First-principles data

[HSE06] cubic indium digermanate, +1.2% [110] uniaxial strain: calculated E_gap = 3.1 eV [observed: unstrained In2Ge2O7 (C2/m): band gap 4.43 eV]
[PBEsol] SbPS2Se2 (No. 1): average volume per atom = 25 Å^3/atom
[MEAM (force field)] Fe2Mn (No. 12), +1.5% [010] uniaxial strain (remark: doubtful): average volume per atom = 12 Å^3/atom
[HSE06] Ga2SSe2 (No. 109), P = 2 GPa: lattice parameter along the a axis = 6.896 Å, c-axis lattice parameter = 10.99 Å, ρ = 4.185 g/cm^3, average nearest-neighbour interatomic distance = 2.290 Å, ⟨d⟩ from the Ga site to its 4 NNs = 2.378 Å